NbMoSi4 (space group C2/m); PET-OMAD-S (machine-learned potential); volume: 13.8 Å³/atom